According to r2SCAN, the (10-11) face of Cu<sub>2</sub>CaS<sub>2</sub> (P-3m1) (Cu termination above S, from the bulk band edges) has an electron affinity of 2.33 eV.
According to r2SCAN, a neutral V vacancy in ZrV2O7 (Pa-3) (V-rich) has a unrelaxed formation energy of 18.04 eV and a change of net moment of 1 μB.
According to r2SCAN, a neutral Sc monovacancy in Zn<sub>12</sub>Sc (I4/mmm) (Sc-rich conditions) has a formation energy of 3.12 eV.
At the r2SCAN+rVV10 level, the (010) face of CuLaSrSe<sub>3</sub> (Cmcm) (half a plane of Sr termination above 2 Se) shows an outer atoms move out from slab middle (Sr) of -0.61 Å.
According to r2SCAN, the (10-12) face of Al<sub>2</sub>AuPtTi<sub>2</sub> (P-6m2) (PtAl termination above Ti) has a work function of 4.31 eV.
According to r2SCAN with HSE06 band edges, Sb-site As in half-Heusler PdYSb (growth conditions most conducive to defect formation) has a formation energy with Fermi level at valence band top (charge 0) of 0.42 eV.
According to r2SCAN, the (11-1) face of MgH<sub>4</sub>C<sub>4</sub>O<sub>6</sub> (C2/c) (MgH termination above 2 O) has a filled surface states above valence top of 0.45 eV and a tensile surface stress averaged over directions of -0.2 N/m.
At the HSE06 level, a statistically disordered mixed crystal of Ti<sub>0.5</sub>V<sub>3.5</sub>O<sub>7</sub> (P1) shows a theoretical band gap of 1.50 eV.
According to r2SCAN+rVV10 with HSE06 band edges, a Bi monovacancy in InBiTeS<sub>2</sub> (P2<sub>1</sub>/m) (growth conditions most conducive to defect formation) (remark: further charges may be stable) has a formation energy with Fermi level at valence band top (charge +3) of -0.36 eV, a formation energy with Fermi level at valence band top (charge +2) of 0.66 eV, a formation energy with Fermi level at valence band top (charge +1) of 0.58 eV, a formation energy with Fermi level at valence band top (charge -1) of 1.95 eV and a formation energy with Fermi level at valence band top (charge -3) of 3.63 eV.
At the r2SCAN+rVV10 level, the (30-1) face of ordered Cd<sub>0.5</sub>Zn<sub>0.5</sub>Te<sub>0.25</sub>Se<sub>0.75</sub> (C2) (Cd<sub>2</sub>Zn<sub>2</sub>TeSe<sub>3</sub> termination above Cd<sub>2</sub>Zn<sub>2</sub>TeSe<sub>3</sub>) shows a tensile surface stress averaged over directions of 0.3 N/m.
At the r2SCAN with HSE06 band edges level, a Ga monovacancy in tetragonal double perovskite GaSr<sub>2</sub>SbO<sub>6</sub> shows a unpaired electrons (charge +3) of 0.00, a unpaired electrons (charge +1) of 0.00, a unpaired electrons (charge 0) of 1, a unpaired electrons (charge -1) of 0.00, a unpaired electrons (charge -2) of 1 and a unpaired electrons (charge -3) of 0.00.
At the r2SCAN level, a dilute Mn impurity in PdErAs (Pnma) (remark: it replaces Er; 4f moments left out) shows a heat of solution at saturation of 0.63 eV, a change of volume of -5.6 Å³ per solute atom and a solute moment of 4.3 μB.
According to r2SCAN+rVV10, TaTiF (Cm) has a layer spacing in the crystal of 11.74 Å and a shortest contact between layers of 2.84 Å.
According to HSE06, the (110) surface of Hf3GeO8 (P-43m) (ending in 2 O over 2 Hf, from the bulk band edges) has an ionization energy of 7.82 eV.
At the r2SCAN+U level, the (100) face of Na<sub>2</sub>UO<sub>5</sub>B (Cmcm) (Na (out of NaO) termination above O (out of NaO) and UO<sub>3</sub>B) shows a tensile surface stress averaged over directions of 0.3 N/m.
According to r2SCAN with HSE06 band edges, Cd-site Er in Cd<sub>2</sub>B<sub>2</sub>O<sub>5</sub> (P-1) (Wyckoff position 2i (0.25, 0.78, 0.63), at the chemical potential limit that most favours the defect) has a formation energy with Fermi level in mid gap of -0.56 eV.
At the r2SCAN+rVV10 with HSE06 band edges level, As-site P in GeSi<sub>2</sub>As<sub>3</sub> (C2/m) (Wyckoff position 4i (0.33, 0, 0.33), at the chemical potential limit that most favours the defect) shows a formation energy with Fermi level at valence band top (charge 0) of -0.05 eV.
At the r2SCAN level, the (010) face of Fe<sub>2</sub>Sc<sub>3</sub>Si<sub>3</sub> (Cmcm) (2 Sc termination above 2 Si) shows a surface energy of 1.32 J/m².
At the r2SCAN+rVV10 with HSE06 band edges level, a Te self-interstitial in YLaTe<sub>3</sub> (Cmcm) (growth conditions most conducive to defect formation) (remark: further charges may be stable) shows a formation energy with Fermi level in mid gap of 2.04 eV.
According to r2SCAN, the (10-10) face of IrO<sub>3</sub> (P6<sub>3</sub>22) (half a plane of O termination above IrO<sub>2</sub>) has a surface energy of 1.11 J/m².
According to HSE06, a P monovacancy in BeSiAsP (I2<sub>1</sub>2<sub>1</sub>2<sub>1</sub>) has a transition level above valence band (+1/0) of 0.88 eV, a transition level below conduction band (+1/0) of 0.65 eV, a transition level above valence band (0/-1) of 1.37 eV and a transition level below conduction band (0/-1) of 0.15 eV.
At the r2SCAN with HSE06 band edges level, a P self-interstitial in CuAu-ordered GaAs<sub>0.5</sub>P<sub>0.5</sub> (P-4m2) (growth conditions most conducive to defect formation) shows a formation energy with Fermi level at valence band top (charge +3) of 3.53 eV, a formation energy with Fermi level at valence band top (charge +2) of 3.22 eV, a formation energy with Fermi level at valence band top (charge +1) of 2.87 eV, a formation energy with Fermi level at valence band top (charge 0) of 3.42 eV and a formation energy with Fermi level at valence band top (charge -1) of 4.42 eV.
According to r2SCAN, the (10-11) face of Cd<sub>2</sub>Gd (P6/mmm) (Cd termination above Gd) has a work function of 3.54 eV.
According to r2SCAN with HSE06 band edges, an Al monovacancy in Al<sub>2</sub>Ca<sub>3</sub>As<sub>4</sub> (C2/c) (remark: further charges may be stable) has a transition level above valence band (+1/-1) of 0.13 eV, a transition level below conduction band (+1/-1) of 1.60 eV, a transition level above valence band (-1/-2) of 0.59 eV, a transition level below conduction band (-1/-2) of 1.14 eV, a transition level above valence band (-2/-3) of 0.77 eV and a transition level below conduction band (-2/-3) of 0.96 eV.